Computed values

XeF2 adsorbed on H-terminated Si(110), with one H on each top Si atom, intact molecule, surface coverage 0.80 nm^-2 by r2SCAN+rVV10 (remark: not checked against measurements; at best metastable, as a reacted form is lower in r2SCAN+rVV10) -> E_ad (negative values indicate attraction to the surface) -0.23 eV
Cl2 adsorbed on α-quartz SiO2(0001) with 9.7 geminal silanols per nm², coverage 0.70 per nm², intact by ωB97M-V//r2SCAN+rVV10 (remark: the same calculation in r2SCAN+rVV10 missed its lab check) -> E_ad (negative values indicate attraction to the surface) -0.26 eV
tBuOH adsorbed on Si0.5Ge0.5(100)-(2×1), with one H on each dimer atom, intact molecule, surface coverage 0.82 nm^-2 by r2SCAN+rVV10 (remark: not checked against measurements; one random arrangement of the alloy; at best metastable, as a reacted form is lower in r2SCAN+rVV10) -> E_ad (negative values indicate attraction to the surface) -0.35 eV
InMe3 adsorbed on hydroxylated α-Al2O3(0001), with 15.3 bridging OH per nm², coverage 0.73 per nm², intact by rev-vdW-DF2//r2SCAN+rVV10 (remark: not checked against measurements) -> E_ad (negative values indicate attraction to the surface) -1.06 eV